r2SCAN meta-GGA run on Ga2SiS (space group I-42d) finished: compression modulus = 69 GPa
r2SCAN meta-GGA run on Sc3MnGa3 (space group C2/m) finished: compression modulus = 83 GPa